{"formula": "ScInO3", "sg": "P63/mmc", "xc": "DFT (r2SCAN)", "remark": "doubtful", "reciprocal of the direction-averaged inverse hole effective mass [m0]": 0.775}
{"formula": "Sn2SiGeO8", "sg": "Pmmn, #59", "xc": "DFT (PBEsol)", "reciprocal of the direction-averaged inverse hole effective mass [m0]": 1.391, "energy relative to the Imm2 ordering [meV/atom]": -3.042}
{"formula": "LiI", "sg": "Fm-3m", "xc": "PBE+SOC", "reciprocal of the direction-averaged inverse hole effective mass [m0]": 0.629}
{"formula": "ZrAl2PbO6", "sg": "P4/mmm, #123", "xc": "PW91", "remark": "doubtful", "reciprocal of the direction-averaged inverse hole effective mass [m0]": 0.718}